DFT (r2SCAN) run on V_O + 1H defect complex in a-InGaZnO4 (3 K/ps quench), defect charge -1, H bridging two Zn at 1.66 and 1.76 Å, H to nearest O 2.66 Å (remark: a learned potential made the glass; this method's wavenumbers just missed their lab check) finished: highest harmonic wavenumber of H = 1442 cm-1, Bader charge of H = -0.45 e